First-principles data

We ran rev-vdW-DF2 on r2SCAN+rVV10 geometries on one He atom in amorphous phase of Ta2O5 (site of lowest insertion energy in one supercell, nearest atom of the unperturbed glass 3.16 Å from its center, tightest contact He–O 3.16 Å) (remark: not checked against measurements; a learned potential made the glass) and found that its incorporation energy E_inc (free-gas reference, negative means bound) is -0.08 eV.